Crystal  System  Method  Remark  Co-O distance [Å]  Co-F distance [Å]  F-Co-O angle [degrees]
gaseous CoOF⁺  quartet, cation of: fluorooxocobalt  ωB97X-D3(BJ)  a ground state's spin is unsure  1.684  1.666  148